Calculated properties

HSE06 on r²SCAN geometries predicts that an In atom (neighbours O at 2.08, 2.09, 2.18, 2.20 and 2.31 Å; H at 2.02 Å; nearest metal Zn at 3.00 Å; 2.02 Å from the defect) at interstitial H (charge 0; as H on metal; nearest metals Zn at 1.7 Å, In at 2.0 Å, Zn at 2.8 Å, Zn at 2.9 Å and Zn at 3.0 Å) in amorphous In-Ga-Zn oxide (In:Ga:Zn = 2:1:3) (remark: a learned potential made the glass; the structure isn't a minimum in HSE06; this form is never the stable one in HSE06) has a s-orbital spin population in the atom's PAW sphere of -0.005 electrons, a p-orbital spin population in the atom's PAW sphere of 0.006 electrons and a d-orbital spin population in the atom's PAW sphere of 0.021 electrons.